Calculated properties

Crystal	Symmetry	Functional	Result
α-yttrium trialuminide	-	LAK	mean density of states in a window of roughly ±0.4 eV centred on EF 0.300 states/eV per atom
FePtNi6	#187	DFT-PBEsol	mean density of states in a window of roughly ±0.4 eV centred on EF 1.232 states/eV per atom; electron spin polarization in an energy window around EF -57.74 %; maximum local spin moment 2.918 μ_B